DFT results

CaS3 (Aea2) / r2SCAN+D3(BJ) / effective mass of electrons: 0.75 m_0
Ga3 P4 Sb1 (P3m1) / HSE06 / lowest ω_opt(Γ) (< 0 if imaginary): -29.78 cm⁻¹